Computed values

bare Ru(0001), C atom (in C14H18Ru; bonded to H and 2 C, and to Ru of the surface; C-C 1.43 to 1.47 Å, C-surface Ru 2.19 Å) of reacted Ru(EtCp)2 (rearranged), coverage 0.99 per nm² by r2SCAN+rVV10 (remark: other products may be lower) -> d_C-H 1.08 Å, vertical distance above the highest heavy atom of the adsorbate-free surface 2.2 Å
bare (100) face of TiN, C atom (bonded to 3 H and F) of intact adsorbed CH3F, adsorbed at a surface density of 0.86 × 10¹⁴ per cm² by r2SCAN+rVV10 -> d_C-H 1.09 Å, d_C-F 1.41 Å, vertical distance above the highest heavy atom of the adsorbate-free surface 3.0 Å
pristine Pt(111), C atom (in C9H15Pt; bonded to 2 H and C, and to Pt of the surface) of the adsorbed product of the step Pt(MeCp)Me3 → C9H15Pt* + H* (Pt(MeCp)Me3 dissociates at a C-H bond of the ring's methyl), adsorbed at a surface density of 0.94 × 10¹⁴ per cm² by r2SCAN+rVV10 (remark: the program warned about the relaxation's electronic state; the product may have lower forms) -> d_C-H 1.09 Å, C–C bond length 1.45 Å, C–Pt bond length to the surface 2.09 Å, vertical distance above the highest heavy atom of the adsorbate-free surface 2.2 Å
hydroxylated α-Al2O3(0001), with 15.3 bridging OH per nm², C atom (bonded to H, 2 C and La; one of 15 alike) of intact adsorbed LaCp3, coverage 0.73 per nm² by r2SCAN+rVV10 -> d_C-H 1.08 Å, C–C bond length 1.41 Å, d_C-La 2.85 Å, vertical distance above the highest heavy atom of the adsorbate-free surface 4.3 Å
Ir(111) slab with a p(2×2) array of O adatoms in threefold fcc positions (¼ monolayer), C atom (bonded to 3 H and C) of intact adsorbed (1,5-cyclooctadiene)(ethylcyclopentadienyl)iridium, adsorbed at a surface density of 0.98 × 10¹⁴ per cm² by r2SCAN+rVV10 -> d_C-H 1.09 Å, C–C bond length 1.54 Å, vertical distance above the highest heavy atom of the adsorbate-free surface 3.1 Å
p(2×1)-O/W(110) (0.5 ML, threefold hollow), C atom (in C2H5; bonded to 3 H and C) of the adsorbed product of the step ZnEt2 → ZnEt* + Et*, adsorbed at a surface density of 0.88 × 10¹⁴ per cm² by r2SCAN+rVV10 (remark: the product may have lower forms) -> d_C-H 1.09 Å, C–C bond length 1.54 Å, vertical distance above the highest heavy atom of the adsorbate-free surface 1.9 Å
bare Ge(100), with buckled dimers (p(2×2)), C atom (in C2H6In; bonded to 3 H and In; one of 2 alike) of the adsorbed product of the step InMe3 → InMe2* + Me*, coverage 0.78 per nm² by r2SCAN+rVV10 (remark: the product may have lower forms) -> d_C-H 1.09 Å, d_C-In 2.17 Å, vertical distance above the highest heavy atom of the adsorbate-free surface 1.9 Å
amorphous HfO2 surface with F at an areal density of 6.7 atoms/nm², C atom (bonded to 3 H and C) of intact adsorbed EtOH, adsorbed at a surface density of 0.84 × 10¹⁴ per cm² by r2SCAN+rVV10 (remark: one small patch, and a learned potential made the glass; the surface is metastable, as it has a lower form; a bond of the surface opens) -> d_C-H 1.09 Å, C–C bond length 1.51 Å, vertical distance above the highest heavy atom of the adsorbate-free surface 0.6 Å